Computed values

r2SCAN gives V<sub>O</sub>-mediated F<sub>O</sub> diffusion in rhombohedral perovskite lanthanum aluminate (path: the lowest for long-range travel, charge +1) (remark: rough, as the host's stress is far from linear; a rival form or path lies close; the pair may not be bound; an unconfirmed saddle; it may have changed its form; not checked against measurements) a lowest migration barrier over all orientations with uniaxial stress along [100] giving +1% strain of 2.913 eV.

PBEsol ΔSCF on r2SCAN+rVV10 geometries predicts that a surface Ge atom (bonded to 2 Si and Ge, and to Ti of the adsorbate; 0.3 Å below the adsorbate-free surface's top heavy atom; one of 2 alike) beside reacted TiCl4 (split into Cl3Ti (on Ge and Si) and Cl (on Si)) on clean Si<sub>0.5</sub>Ge<sub>0.5</sub>(100)-p(2×2) with buckled dimers (at a coverage of 0.82/nm²) (remark: its lab check passed, but had no case like this; one random arrangement of the alloy; a 3p hole stands in for the 3d one; other products may be lower) has an E<sub>B</sub>(Ge 3d5/2) (adsorbate-free surface E<sub>vac</sub> = 0, calibrated to one experimental line) of 33.72 eV and a Ge 3d5/2 chemical shift referenced to the substrate's own Ge 3d5/2 line of -0.21 eV.

LAK on r2SCAN geometries gives an O atom (of a hydroxyl; neighbours Ga at 1.86 Å (which has 5 O), In at 2.24 Å (6 O); H at 0.996 Å; 1.0 Å from the defect) at interstitial H (charge +1; as a hydroxyl; nearest metals Ga at 2.4 Å, In at 2.6 Å, In at 2.8 Å, In at 2.9 Å and Zn at 3.2 Å) in amorphous phase of In-Ga-Zn-O with 10:1:1 cation stoichiometry (remark: such values missed their lab check; a learned potential made the glass; includes a lasting rearrangement of the glass) a C_Q(¹⁷O) of -5.03 MHz and a quadrupole asymmetry parameter η of 0.84.

transition-state theory on r2SCAN+rVV10 gives an isolated Cu adatom on Al(111) with 25% Si in the top layer (remark: not checked against measurements; the adatom is metastable, as it's lower once it enters or rearranges the surface; it's partly embedded in the top layer; the added element's arrangement is assumed; the prefactor is assumed, and may be tenfold off; only a scale, as the barrier is under 3 kT) a Γ<sub>ex</sub> per path for adatom exchange with a surface atom at 400 °C of 3.1e+11 s⁻¹.

optB88-vdW//rev-vdW-DF2 gives the reaction Co(CH2CHCH2)(CO)3* → Co(CH2CHCH)(CO)3* + H* on Si-terminated CoSi2(111) precovered with 5.4 CH3 per nm² (1.49 nm² cell) (remark: the same calculation in rev-vdW-DF2 missed its lab check on clean surfaces' barriers; the surface itself rearranges; any barrier to entering the layer is left out) a transition-state energy referenced to the vapor-phase reactant of -0.35 eV.

r2SCAN+rVV10 gives the reaction GeCl4(g) → GeCl3* + Cl* (dissociative adsorption; GeCl3 goes to the Ge atom and Cl to the Sn atom) at the two atoms of one dimer (bare Ge and bare Sn) on otherwise H-covered Ge(001)-2×1 (2.56 nm² cell) a ZPE shift of the initial-state adsorption energy (before reaction) of 0.01 eV.

G0W0@ωB97X-D3(BJ)//ωB97X-D3(BJ) gives gaseous RuCl(NH2) (name: amidochlororuthenium) (remark: not checked against measurements) an IE of occupied level 1, numbered from the top with degenerate levels merged of 9.0 eV, an IE of occupied level 2, numbered from the top with degenerate levels merged of 9.2 eV, an IE of occupied level 3, numbered from the top with degenerate levels merged of 9.4 eV, an IE of occupied level 4, numbered from the top with degenerate levels merged of 9.8 eV, an IE of occupied level 5, numbered from the top with degenerate levels merged of 10.3 eV and an IE of occupied level 6, numbered from the top with degenerate levels merged of 11.0 eV.

rev-vdW-DF2//r2SCAN+rVV10 gives the reaction SiH3CH3(g) → SiH2CH3* + H* (dissociative adsorption) at the two atoms of one dimer (bare Ge and bare Ge) on clean Ge(001)-2×1, strained by −1.5% in its plane (2.48 nm² cell) (remark: r2SCAN+rVV10 missed its lab check on barriers) an activation energy with respect to the adsorbed reactant of 0.76 eV, an apparent barrier referenced to separated reactants of 0.35 eV, an activation energy for the back reaction of 1.55 eV and an overall reaction barrier, maximum energy rise from any state to a subsequent state of 0.76 eV.

rev-vdW-DF2 gives Al(CH3) adsorbed on Al/Rh-terminated RhAl(110) precovered with 9.9 Al per nm² (1.01 nm² cell) a shortest adsorbate-to-substrate Al–Rh bond distance of 2.47 Å, a shortest Al-Al bond length at the adsorbate/surface interface of 2.70 Å, an Al–C bond length in the adsorbate of 1.99 Å and a longest C-H bond length in the adsorbate of 1.11 Å.

r2SCAN on HSE06 geometries predicts that a magnesium–sulfur defect pair (MgHf–SO) in baddeleyite-type hafnium oxide (charge -1, spin 1/2, on the O site with 3 Hf at a mean 2.08 Å, about C1 symmetry, nucleus: Mg with 4 O at 1.95 to 2.21 Å and 1 S at 2.36 Å, part of the defect, 2.36 Å from the atom with the most spin) (remark: this charge is never the stable one) has a C<sub>Q</sub>(²⁵Mg) of -8.16 MHz and a Voronoi atomic spin population ρ of 0.009 electrons.

r2SCAN predicts that an In atom (bonded to 5 O; to 4 O without the defect; 3.59 Å from the defect) at an O vacancy with one H 3.0 Å away (charge -1; as H on metal; the missing O was bonded to 1 Ga and 2 Zn; the metals nearest to the vacant site are Ga at 1.6 Å, Zn at 1.7 Å, Zn at 2.0 Å, Zn at 3.0 Å and Zn at 3.2 Å) in amorphous phase of In-Ga-Zn-O with 5:1:3 cation stoichiometry (remark: not checked against measurements; a learned potential made the glass; it may ionize in a larger cell; metals trap two of the electrons, and in HSE06 such forms are almost never as stable as charge +1; without the cell's charged background, about 0.2 eV higher per unit of positive charge; with the core hole its sign may differ) has an initial-state contribution to the In 1s binding energy shift from the average over In atoms in the defect-free film of 0.05 eV and an In 1s binding energy shift in the initial-state approximation, relative to the same atom without the defect of -0.26 eV.

HSE06-D3(BJ)//r2SCAN+rVV10 gives the reaction Hf(NMe2)3* + F* → Hf vacancy + HfF(NMe2)3(g) at a top Hf atom (originally bonded to 6 F) on amorphous HfF<sub>4</sub> (a-HfF<sub>4</sub>) (1.39 nm² slab cell) (remark: not checked against measurements; a state may be metastable; one site of one small amorphous model) a desorption energy of the volatile etch product of 3.04 eV.

r2SCAN+rVV10 predicts that a shorted capacitor of wurtzite Al0.67Sc0.33N (0001) between Pt(111) electrodes (8 cation planes thick, ordered alloy with zigzag chains of the rarer cation, fcc Pt strained to fit the film, abrupt single-domain model, polarized from bottom to top, with one added H atom in the layer of cation plane 7 from the bottom, one per 55 Å², neutral cell, planes counted from the interface that the polarization points away from) (remark: not checked against measurements) has a mean net Bader charge on the cations of cation layer 7 of 2.23 e and a mean net Bader charge on the cations of cation layer 8 of 2.18 e.

harmonic transition-state theory on r2SCAN+rVV10//rev-vdW-DF2 predicts that the reaction SiH<sub>3</sub>CH<sub>3</sub>* → CH<sub>3</sub>* + SiH<sub>3</sub>* on Si-terminated C54-TiSi<sub>2</sub>(111) precovered with 8.8 Br per nm² (slab cell with a surface area of 1.36 nm²) (remark: the same calculation in rev-vdW-DF2 missed its lab check on clean surfaces' barriers; the layer has a lower arrangement that the search missed; the surface itself rearranges; the search may have missed a lower arrangement of the layer; may include a further rebuilding of the surface; the layer is metastable; only an estimate, as no saddle converged) has a log10(reaction probability per collision from the gas) at 300 °C, site blocking by the layer ignored of -23.9.

PBEsol on HSE06 geometries gives iridium on the aluminum site (IrAl) in wurtzite aluminum nitride [P6<sub>3</sub>mc] (charge 0, spin 1, about C3v symmetry, nucleus: Al with 4 N at 1.85 to 1.89 Å, 3.16 Å from the atom with the most spin, mean of 6 alike) (remark: the isotropic part lacks core polarization) an a<sub>iso</sub>(²⁷Al) of 9.68 MHz and a b(²⁷Al) = (A<sub>∥</sub> − A<sub>iso</sub>)/2 of 0.73 MHz.

LC-ωPBE-D3(BJ)/SMD//B3LYP-D4 predicts that the aqueous oxidation of the Si-B bond of SiH2(OH)-BH3⁻ (a cluster model of boron-doped silicon) by ClO⁻ (3 further explicit waters, etchant at 1 mol/L, one-step oxidation) (remark: this method missed its lab check; the change with temperature is unreliable; continuum solvation is poor at so high a charge; only the oxidant's O transfer was searched, and its Cl transfer may be much faster) has a log₁₀(k<sub>TST</sub>/s⁻¹) per bond (80 °C, [etchant] = 1 M) of -3.4.

rev-vdW-DF2//r2SCAN+rVV10 gives the etch reaction SrF2(s) + 2 iPrOH(g) → Sr(OiPr)2(g) + 2 HF(g) of bulk SrF2 [Fm-3m] (remark: only r2SCAN+rVV10 has a lab check's verdict) a net reaction energy per atom removed of 5.56 eV.

r2SCAN predicts that the 14 non-hydroxyl O atoms (those within 4 Å of the defect) at interstitial H (charge -1; as a hydroxyl; nearest metals Zn at 2.6 Å, In at 2.6 Å, In at 2.9 Å, In at 2.9 Å and In at 3.0 Å) in amorphous phase of In-Ga-Zn-O with 2:1:2 cation stoichiometry (remark: not checked against measurements; a learned potential made the glass; it may ionize in a larger cell; metals trap two of the electrons, and in HSE06 such forms are almost never as stable as charge +1; without the cell's charged background, about 0.2 eV higher per unit of positive charge) has a mean initial-state O 1s core-level shift (CLS) in binding energy vs. the same atoms without the defect of -0.11 eV.

HSE06 gives aluminum substituting for gallium near the interface of amorphous Al<sub>2</sub>O<sub>3</sub> on amorphous InGaZnO<sub>4</sub> (interface 1, depth 1.1 Å into a-InGaZnO<sub>4</sub>, 4 oxygen neighbors) (remark: one site in one model; shallow levels aren't counted) a stable charge state q at E<sub>F</sub> = E<sub>V</sub> (amorphous InGaZnO<sub>4</sub>) of 1 e and an equilibrium defect charge in the n-type limit, E<sub>F</sub> = E<sub>C</sub> of amorphous InGaZnO<sub>4</sub> of 0.00 e.

r2SCAN gives an O atom (bonded to 1 In and 3 Zn; 2.56 Å from the defect) at interstitial H (charge -1; as H on metal; nearest metals Zn at 1.6 Å, In at 1.9 Å, Zn at 2.2 Å, Zn at 3.1 Å and In at 3.2 Å) in amorphous In-Zn oxide (In:Zn = 1:5) (remark: not checked against measurements; a learned potential made the glass; usually not the lowest form at this charge; includes a lasting rearrangement of the glass; without the cell's charged background, about 0.2 eV higher per unit of positive charge; with the core hole its sign may differ) an initial-state contribution to the O 1s binding energy shift from the average over O atoms in the defect-free film of -0.06 eV and an O 1s binding energy shift in the initial-state approximation, relative to the same atom without the defect of -0.05 eV.

r2SCAN gives interstitial boron (B<sub>i</sub>) diffusion in niobium disilicide [P6<sub>2</sub>22] (highest saddle point along the three-dimensional migration path, B adjacent to 1 Si and 1 Nb) a lower B vibrational frequency ħω normal to the jump path in a rigid host lattice of 49 meV and a higher B vibrational frequency ħω normal to the jump path in a rigid host lattice of 126 meV.

PBEsol ΔSCF on r2SCAN+rVV10 geometries predicts that an O atom (in O2; bonded to O, and to Si of the surface) of reacted O3 (split into H2NO (with NH2 from the slab, with no bond to the surface) and O2 (on Si)) on α-cristobalite-type SiO<sub>2</sub>(101) with a surface NH<sub>2</sub> concentration of 4.9 × 10¹⁸ m⁻² (at a coverage of 0.61/nm²) (remark: its lab check passed, but had no case like this; one of several forms of this termination; the surface is metastable, as it has a lower form; other products may be lower) has an E<sub>B</sub>(O 1s) (adsorbate-free surface E<sub>vac</sub> = 0, calibrated to one experimental line) of 537.23 eV and an O 1s chemical shift referenced to the substrate's own O 1s line of 0.87 eV.

LAK on r2SCAN geometries gives a Zn atom (neighbours O at 1.86 and 1.94 Å; H at 1.65 Å; nearest metal Ga at 2.68 Å; 1.58 Å from the defect) at an O vacancy holding one H (charge 0; as H on metal; the missing O was bonded to 1 Ga and 3 Zn; nearest metals Zn at 1.6 Å, Ga at 1.9 Å, Zn at 2.3 Å, Zn at 2.3 Å and Ga at 3.2 Å) in gallium zinc oxide (amorphous, 1 Ga per 5 Zn) (remark: a learned potential made the glass; it may ionize in a larger cell; this form is never the stable one in HSE06) a s-orbital spin population in the atom's PAW sphere of -0.011 electrons, a p-projected spin density integrated over the atomic PAW sphere of 0.005 electrons and a net spin of d character in the atom's projector augmented-wave sphere of 0.037 electrons.

CCSD(T)//ωB97X-D3(BJ) gives the gas-phase dissociation AlCl3(NMe3) → AlCl3 + NMe3 (remark: not checked against measurements) a bond dissociation energy (BDE) at 0 K of 1.92 eV.